Within PBEsol+SOC, ScRh2Ni (P4/mmm, #123) (on the lattice of ScRh2Pt) is found to have a net moment of 0.00 μB per atom. CaMnC2O6 (R-3, #148) was studied in r2SCAN+rVV10, where its net moment equals 0.50 μB per atom. Co3Ni (P-6m2, #187) was studied in HSE06 hybrid DFT (remark: doubtful: the cells may be in different spin or electronic states, so their differences needn't come from the stated change), where its net moment equals 1.62 μB per atom. Within r2SCAN0, Ag2CrInO4 (C2/m, #12) (remark: not the ground state) is found to have a net moment of 0.00 μB per atom.